Computed values

According to r2SCAN molecular dynamics, the recoil ejection of F from the surface of initially bare cubic TaN(100), then modified (N replaced by 3 F: 2.6 per nm²) (kick along the outward normal to the F atom, which has 1 F-Ta bond to the surface and is outermost, 0.77 nm² cell at 0 K, one trajectory after a recoil of 6.487 eV) (remark: the fragment may still share charge with the slab where its flight was stopped) has a m(F) within the atomic spheres at t = 6.93 fs of 0.00 Bohr magnetons, a m(F) within the atomic spheres at t = 15.22 fs of 0.01 Bohr magnetons, a m(F) within the atomic spheres at t = 23.66 fs of 0.14 Bohr magnetons, a m(F) within the atomic spheres at t = 35.86 fs of 0.33 Bohr magnetons and a m(F) within the atomic spheres at t = 49.9 fs of 0.44 Bohr magnetons.
At the r2SCAN molecular dynamics level, the recoil ejection of F from the surface of initially bare amorphous InGaZnO4, then with 6.0 HF per nm² added (surface-normal outward recoil, Er = 6.129 eV, F with 1 F-Zn / 1 F-In bonds to the surface, 0.38 Å below the topmost atom, lateral cell 1.16 nm², 0 K, one trajectory) (remark: the fragment may still share charge with the slab where its flight was stopped; a learned potential made the glass) shows a m(F) within the atomic spheres at t = 65.42 fs of 0.38 Bohr magnetons.